DFT results

When a Hf substitutional on Ga (HfGa) in corundum-type gallium(III) oxide (defects of charge +1 at 1×10²⁰ cm⁻³, no scattering by free electrons or holes, mean over crystal directions) is calculated with PBEsol (partly with r2SCAN force constants) + T-matrix and Boltzmann transport (remark: the same calculation in r2SCAN missed its lab check on dopants that give free carriers; the defect's scattering is probably a little low), the phonon thermal conductivity at 300 K with defect-induced force-constant changes but no mass difference is 14.5 W/mK.
We ran r²SCAN on an In atom (with a share of the trapped electrons; neighbours O at 2.15, 2.15, 2.28 and 2.35 Å; nearest metal In at 2.94 Å; 2.03 Å from the defect) at an O vacancy (charge 0; the missing O was bonded to 2 In and 2 Ga; nearest metals In at 2.0 Å, In at 2.0 Å, Ga at 2.1 Å, Ga at 2.5 Å and Ga at 3.1 Å) in amorphous In-Ga oxide (In:Ga = 1:5) (remark: such values missed their lab check, which had only other elements; a learned potential made the glass) and found that its ¹¹⁵In nuclear quadrupole coupling constant (C_Q) is 259 MHz and its EFG asymmetry parameter η is 0.68.